First-principles data

Q: What does DFT (r2SCAN) give for fcc Ir Σ11 (113)[1-10] symmetric tilt grain boundary containing Pt solute (solute at the most compressed Ir site of the GB, 1 atom per 0.86 nm²) (remark: this method missed its lab check)?
A: The E_seg relative to a substitutional site in bulk Ir (negative if bound) is 0.01 eV.

Task: estimate the DFT (PBEsol) result for Ta segregant at the O-terminated Ir(111)/SiO2(0001) coincidence interface (SiO2 as α-quartz) (solute coverage 1 atom per 0.83 nm², 13:4 coincidence cell, 13.9° rotation, SiO2 strained -0.4% and -0.4%) (remark: not checked against measurements; an idealized interface, with no sites tried inside the SiO2; the partner has distorted; may depend strongly on the coverage).
Answer: ΔE_seg for the most stable segregation site, bulk Ir substitutional reference (negative = attractive) -1.97 eV